Calculated properties

formula & space group & case & theory & remark & result \\
\hline
rutile TiO2 with 2 Ga for Ti and 1 O vacancy in 8 formula units & - & lowest arrangement found, (110) film clamped to the lattice of MoO2, space group P1, the ideal rutile cell's axes a ≤ b & DFT-PBEsol & the same calculation in r2SCAN+rVV10 missed its lab check; for one orientation of the dopants; the cell is polar, so this may be a frozen ferroelectric's response; r2SCAN+rVV10 missed a lab check of how strain shifts anatase's soft mode; undoped rutile TiO2 comes out much too soft & soft-mode frequency (E ∥ a) 48 cm^-1; soft phonon frequency for polarization along b 48 cm^-1; polar soft-mode frequency ωSM along c 319 cm^-1; relative contribution of the soft mode to the lattice dielectric constant along a 0.29; ratio of the soft-mode dielectric strength to the ionic permittivity along b 0.37; soft-mode fraction of the ionic dielectric constant along c 0.16 \\
amorphous Ga-Zn oxide (Ga:Zn = 1:2) & - & O atom (bonded to 1 Ga and 3 Zn; 2.60 Å from the defect) at an O vacancy (charge +2; the missing O was bonded to 1 Ga and 3 Zn; nearest metals Ga at 2.1 Å, Zn at 2.2 Å, Zn at 2.4 Å, Zn at 3.1 Å and Zn at 3.1 Å) & HSE06 on r2SCAN geometries & such values missed their lab check; a learned potential made the glass & ¹⁷O quadrupole coupling C_Q (eQV_zz/h) -3.39 MHz \\
the reaction Ir(CH2CHCHCH2)Cp(g) + 25/2 H2(g) → Ir(s) + 9 CH4(g) & - & - & ωB97M(2) with measured sublimation enthalpies & the same calculation in ωB97M-V missed its lab check & enthalpy change of the reaction at 298 K -9.42 eV \\
a-Si3N4 with 4.3 NH2/nm² and 4.3 NH/nm² & - & reaction [C5H7O2]* + HfCp(NMe2)3 → NMe2* + [C5H7O2]Hf(C5H5)(NMe2)2 (HfCp(NMe2)3 = (cyclopentadienyl)tris(dimethylamido)hafnium) at a full inhibitor layer of acetylacetone (enol) (bound by Hacac + NH2* → C5H7O2* + NH3; 3.4 per nm²), 1.16 nm² cell, gas at 10 Pa & transition-state theory on rev-vdW-DF2//r2SCAN+rVV10 & not checked against measurements; a structure isn't fully relaxed; from a constrained structure, not a true saddle; its edge-sharing tetrahedra may be unusually reactive; one patch of a glass that a learned potential made; other bonds change too; the final products' energy is unknown; the slab has a lower form; with estimated vibrations & log10(net TOF / s⁻¹) at 150 °C, without competing reactions -61.6; log10(net TOF / s⁻¹) at 250 °C, without competing reactions -50.6; log10(net TOF / s⁻¹) at 350 °C, without competing reactions -43.2 \\
amorphous HfO2 with 6.7 OH/nm² & - & reaction C5H13O3Si* + H2O → C5H14O3Si + OH* at a full inhibitor layer of trimethoxy(propyl)silane (bound by Si(nPr)(OMe)3 + H* → SiC5H13O2* + CH4O; 2.5 per nm²), 1.19 nm² cell & r2SCAN+rVV10 & one patch of a glass that a learned potential made & dTS(H–O) of the bond formed in the reaction 1.15 Å; dTS(O–Hf) of the bond formed in the reaction 2.21 Å; dTS(O–H) of the bond cleaved in the reaction 1.22 Å; O-Hf interatomic distance at the TS geometry (shorter of two bonds broken in the reaction) 2.71 Å; oxygen–hafnium distance in the transition state for the longer of the two such bonds broken in the reaction 2.84 Å; lower bound on the saddle-point imaginary frequency 97 cm^-1 \\
rutile GeO2 & P42/mnm & N on O's site & DFT-r2SCAN & - & nearest-neighbour N–Ge distance, charge state 0 1.92 Å; off-center displacement of N (charge state 0) 0.02 Å \\
free-standing monolayer ZrNCl (β) & - & - & rev-vdW-DF2 & - & calculated forbidden energy gap 1.91 eV \\
Os grown pseudomorphically on Au(111) & - & 1 monolayer & r2SCAN+rVV10 & - & surface work function 5.77 eV; nearest-neighbour distance between first-layer atoms and substrate Au atoms 2.78 Å; Bader charge per atom in the first layer 0.06 e; absolute Hirshfeld spin moment per atom of the top layer 1.19 Bohr magnetons; Ed − EF of the surface layer -1.09 eV \\
amorphous InGaZnO4 cooled from the melt at 3 K/ps & - & O atom (bonded to 1 In, 1 Ga and 1 Zn at 1.87 to 2.15 Å), defect-free, quenched sample 3 & LAK on r2SCAN geometries & such values missed their lab check; a learned potential made the glass & ¹⁷O quadrupole coupling C_Q (eQV_zz/h) 5.06 MHz \\
hydroxylated m-ZrO2(-111) with 4.5 bridging OH/nm² & - & reaction Mo(CO)6 → MoC6O6* (in which its C bonds to the surface's O), 1.33 nm² cell & rev-vdW-DF2//r2SCAN+rVV10 & r2SCAN+rVV10 missed its lab check on barriers & surface reaction barrier starting from the adsorbed state 0.87 eV; energy of the transition state with respect to the separated reactants 0.37 eV \\
wurtzite AlN with Zn on 16.7% of the cation sites and Si on 16.7% of the cation sites & - & (0001) film at -3% biaxial strain, one quasi-random Al32Zn8Si8N48 cell & DFT-PBEsol & the same calculation in r2SCAN+rVV10 missed its lab check & basal-plane high-frequency permittivity ε∞,11, 3 ∥ c 4.80; high-frequency dielectric constant parallel to the c axis 5.14 \\
w-Al0.67Sc0.33N:(Mg,O) with Mg substituting 4.17% of cations and O substituting 4.17% of anions & - & stress-free, one quasi-random Al30Sc16Mg2N46O2 cell, single domain & DFT-PBEsol & the same calculation in r2SCAN+rVV10 missed its lab check & d33 piezoelectric coefficient 43.4 pm/V; d31 piezoelectric coefficient -14.9 pm/V; d15 piezoelectric coefficient -2.3 pm/V; thin-film piezoelectric coefficient d33,f along c, substrate-clamped 19.00 pm/V \\
cubic sodium chloride & Fm-3m & decohesion between adjacent (100) planes, cut between atomic planes 2.80 Å apart, with Na and Cl outermost on both sides & HSE06 on r2SCAN geometries & not checked against measurements & relaxed W_sep (1×1 cell, total for the two surfaces) 0.292 J/m² \\
BCl2* → BCl* + Cl* on W(110) & - & - & harmonic transition-state theory on r2SCAN+rVV10//rev-vdW-DF2 & the same calculation in rev-vdW-DF2 missed its lab check on barriers & log10 of the forward rate constant in s⁻¹ at 200 °C 12.3; log10 of the forward rate constant in s⁻¹ at 300 °C 12.5; log10 of the forward rate constant in s⁻¹ at 400 °C 12.5; common logarithm of the rate constant of the back reaction in s⁻¹ per site, at 300 °C and unit coverages 0.6 \\
bare Ru(0001) & - & reaction Ru(dmbd)(CO)3 → C9H9O3Ru* + H* (by C-H scission; Ru(dmbd)(CO)3 = tricarbonyl(2,3-dimethylbutadiene)ruthenium) at a full inhibitor layer of acetylacetone (enol) (bound by Hacac → C5H7O2* + ½ H2; 2.5 per nm²), less one molecule per cell,, 1.57 nm² cell, gas at 10 Pa & transition-state theory on optB88-vdW//r2SCAN+rVV10 & not checked against measurements; assumes that the H is carried off; the inhibitors move aside, over an unknown barrier; with estimated vibrations & log10(net TOF / s⁻¹) at 150 °C, without competing reactions 2.9; log10(net TOF / s⁻¹) at 250 °C, without competing reactions 1.8; log10(net TOF / s⁻¹) at 350 °C, without competing reactions 1.1 \\
Al in place of Hf paired with a vacancy of O at the 180° domain wall on (110) in polar orthorhombic (Pca21) Hf0.5Zr0.5O2 & - & with the tetragonal pattern reversed and the polar layers in register, cations ordered in planes that alternate along c, charge +1, defect at (0, 0, 0) and (0.25, -0.25, -0.25) of the non-polar parent's cell, 3-fold O site, one defect per 74 Å² of wall, wall moving with oxygen crossing the cation plane & r2SCAN+rVV10 & not checked against measurements; depends on the cell's width & activation energy for motion of an equal area of pristine domain wall 0.245 eV \\
non-polar Pbcn phase of HfO2 with 3.12% of the cations replaced by Mg and 1.56% of the O sites vacant for charge compensation & - & clamped to the polar phase's (001) plane at -1% biaxial strain, in its own lowest orientation, one quasi-random Hf31MgO63 cell & HSE06 on r2SCAN+rVV10 geometries & not checked against measurements & calculated bandgap (counting any defect levels) 5.6 eV \\
tetragonal (P42/nmc) HfO2 with C on 6.25% of the cation sites & - & stress-free, one quasi-random Hf30C2O64 cell & DFT-HSE06 & not checked against measurements; the tetragonal cell is distorted, and is tetragonal only on average & calculated bandgap (counting any defect levels) 5.8 eV \\
perovskite phase of SrTiO3 & - & (111) film clamped to the lattice of LaNiO3, space group C2/m, pseudocubic axes a ≤ b ≤ c & r2SCAN+rVV10 & not checked against measurements & lattice parameter along the a axis 3.848 Å; cell parameter along the b axis 3.861 Å; lattice constant c 3.861 Å; V_cell/Z 57.30 Å3; avg. ∠M–X–M (X = anion linking MX₆ octahedra) 171.0 deg; largest absolute difference between a cell angle and 90° 1.6 deg \\
near-interface O vacancy with F incorporated in an amorphous Al2O3/bixbyite In2O3(001) stack & - & 2.4 Å into the bixbyite In2O3 from interface 1 & DFT-r2SCAN & one site in one model; not checked against measurements & Eb(F) at constant q = +1 (vs. free F atom, Eb > 0 means bound) 6.08 eV; F binding energy Eb (vs. free atom, EF at the bixbyite In2O3 VBM, positive = bound) 4.02 eV; E_bind(F) (isolated-atom reference, exothermic positive, EF at midgap of bixbyite In2O3) 4.86 eV; binding energy with respect to free atomic fluorine for a Fermi level at the conduction-band edge of bixbyite-type In2O3 (positive means favourable) 5.69 eV \\
dried amorphous SiO2, with strained, exposed Si and 1.4 free OH per nm² & - & reaction O-H* + Ge2H6 → O-GeH3* + GeH4, 1.45 nm² cell, gas at 10 Pa & transition-state theory on optB88-vdW//r2SCAN+rVV10 & r2SCAN+rVV10 missed its lab check on sticking probabilities; one patch of a glass that a learned potential made; the slab has a lower form; with estimated vibrations & decadic logarithm of the rate coefficient in s⁻¹ for reaction out of the adsorbed state at 250 °C -8.9 \\
gas-phase dissociative electron attachment e⁻ + cod → C8H11⁻ (SMILES [CH]1/C=C\CC/C=C\C1) + H & - & parent molecule: 1,5-cyclooctadiene & r2SCAN-D4//ωB97X-D3(BJ) & not checked against measurements & thermochemical reaction threshold ΔE(0 K) 2.86 eV \\
reaction MoCp(CO)3* → MoCp(CO)2* + CO* on Mo(110) & - & - & rev-vdW-DF2 & this method puts whole depositions too far uphill & reaction energy relative to isolated adsorbed species, without coadsorbate interactions 0.14 eV \\
amorphous Al2O3 with 7.2 OH/nm² & - & reaction O-H* + CoCp(CO)2 → O-Co(CO)2* + CpH (CoCp(CO)2 = dicarbonyl(cyclopentadienyl)cobalt), 1.11 nm² cell, gas at 10 Pa & transition-state theory on ωB97M-V//r2SCAN+rVV10 & r2SCAN+rVV10 missed its lab check on sticking probabilities; includes a surface proton's move; one patch of a glass that a learned potential made; the slab has a lower form & activation energy of the reaction from the adsorbed state, from the local Arrhenius slope at 250 °C 1.62 eV; decadic logarithm of the rate coefficient in s⁻¹ for reaction out of the adsorbed state at 250 °C -2.7 \\